Computed values

According to r²SCAN-D4//ωB97X-D3(BJ), the reaction Sn(SH)₄(g) + e⁻ → Sn(SH)₃⁻(g) + SH(g) (remark: not checked against measurements) has a thermochemical threshold energy at 0 K of -0.29 eV.

At the ωB97M-V//ωB97X-D3(BJ) level, ReCl₂⁻ formation by electron attachment to gas-phase ReOCl₂ with loss of a neutral oxygen atom (remark: not checked against measurements) shows a thermochemical threshold energy at 0 K of 4.01 eV.

At the B2GP-PLYP-D3(BJ)//ωB97X-D3(BJ) level, the gas-phase dissociative electron attachment e⁻ + MoCpCl(CO) → MoCp(CO) + Cl⁻ (remark: not checked against measurements; a ground state's spin is unsure; spin-contaminated) shows a thermochemical threshold energy at 0 K of 0.92 eV.

At the ωB97M-V//ωB97X-D3(BJ) level, the gas-phase DI process e⁻ + Mo(CO)₅(N₂) → 2e⁻ + Mo(CO)₅⁺ + N₂ (remark: not checked against measurements; far from the other functionals) shows a thermochemical threshold energy at 0 K of 8.62 eV.

According to ωB97M-V//ωB97X-D3(BJ), the gas-phase dissociative ionization e⁻ + W(SiMe3)F5 → WF5⁺ + SiMe3 + 2 e⁻ (remark: not checked against measurements) has a thermochemical threshold energy at 0 K of 11.15 eV.

At the CCSD(T)//ωB97X-D3(BJ) level, dissociative ionization of gaseous NiClBr into NiBr + Cl⁺ + 2 e⁻ by electron impact (remark: not checked against measurements) shows a thermochemical threshold energy at 0 K of 16.66 eV.

According to CCSD(T)//ωB97X-D3(BJ), the negative-ion formation pathway Be(OH) + e⁻ → OH⁻ + Be in the gas phase (remark: not checked against measurements) has a thermochemical threshold energy at 0 K of 2.72 eV.

At the CCSD(T)//ωB97X-D3(BJ) level, the electron-induced dipolar dissociation of gaseous TaOF into O⁻ and TaF⁺ (remark: not checked against measurements) shows a thermochemical threshold energy at 0 K of 14.15 eV.

At the r²SCAN-D4//ωB97X-D3(BJ) level, the reaction SiH(OSiH₃)(g) + e⁻ → SiH⁻(g) + SiH₃O(g) (remark: not checked against measurements) shows a thermochemical threshold energy at 0 K of 3.57 eV.

At the CCSD(T)//ωB97X-D3(BJ) level, the gas-phase dissociative electron attachment e⁻ + GaMe2(NHMe) → GaMe(NHMe) + CH3⁻ (remark: not checked against measurements) shows a thermochemical threshold energy at 0 K of 3.25 eV.

At the ωB97M-V//ωB97X-D3(BJ) level, AsFCl⁻ formation by electron attachment to gas-phase AsF₂Cl with loss of a neutral fluorine atom (remark: not checked against measurements) shows a thermochemical threshold energy at 0 K of 3.26 eV.

According to PBE0-D3(BJ)//ωB97X-D3(BJ), the gas-phase dissociative electron attachment e⁻ + Ga(CH2tBu)Cl2 → GaCl2⁻ + CH2tBu (remark: not checked against measurements) has a thermochemical threshold energy at 0 K of 0.06 eV.

According to ωB97M-V//ωB97X-D3(BJ), the gas-phase dissociative electron attachment e⁻ + Ir(OH)2 → Ir(OH) + OH⁻ (remark: not checked against measurements; a ground state's spin is unsure; spin-contaminated) has a thermochemical threshold energy at 0 K of 2.21 eV.

According to CCSD(T)//ωB97X-D3(BJ), the reaction RuO₂(OH)₂(g) + e⁻ → RuO₂(OH)⁻(g) + OH(g) (remark: not checked against measurements; some of this molecule's thresholds have a large triples correction) has a thermochemical threshold energy at 0 K of 0.00 eV.

At the ωB97M-V//ωB97X-D3(BJ) level, gas-phase negative ion formation via e⁻ + WFCl₂ → WCl₂ + F⁻ (remark: not checked against measurements; a ground state's spin is unsure) shows a thermochemical threshold energy at 0 K of 2.42 eV.

At the ωB97M-V//ωB97X-D3(BJ) level, the gas-phase dissociative ionization e⁻ + Et2S → CH3CH2SCH2CH2⁺ (rearranged) + H + 2 e⁻ (parent molecule: diethyl sulfide) (remark: not checked against measurements) shows a thermochemical threshold energy at 0 K of 10.31 eV.